With r2SCAN+rVV10, we obtain for Ba₃HfS₅ in I4/mcm, no. 140 an electron density of states mass of 1.7 m_e, an effective density of conduction states at 300 K of 5.7e+19 per cm³, a distance to the next conduction band of 0.35 eV, a hole mass of 0.81 m_e, a hole density of states mass of 0.96 m_e and an effective density of valence states at 300 K of 2.4e+19 per cm³.
With r2SCAN+rVV10, we obtain for KMgInBr₆ in P3̄1c, no. 163 an electron density of states mass of 0.77 m_e, an effective density of conduction states at 300 K of 1.7e+19 per cm³, a distance to the next conduction band of 0.09 eV, a hole mass of 4.2 m_e, a hole density of states mass of 11 m_e and an effective density of valence states at 300 K of 9.4e+20 per cm³.
With r2SCAN+U, we obtain for SrMg₁₄NiO₁₆ in P4/mmm, no. 123 an electron density of states mass of 19 m_e, an effective density of conduction states at 300 K of 2.1e+21 per cm³, a distance to the next conduction band of its spin of 0.19 eV, a hole mass of 0.77 m_e, a hole density of states mass of 5.2 m_e and an effective density of valence states at 300 K of 3e+20 per cm³.
With r2SCAN+rVV10, we obtain for Rb₂PaPu₂S₆ in C2/m, no. 12 an electron density of states mass of 12 m_e, an effective density of conduction states at 300 K of 9.9e+20 per cm³, a distance to the next conduction band of its spin of 0.00 eV, a hole mass of 26 m_e, a hole density of states mass of 11 m_e and an effective density of valence states at 300 K of 9.5e+20 per cm³.